DFT results

According to PBE0, WF₃ (Pm3̄m, #221) has a volume per atom of 17.2 Å³ per atom.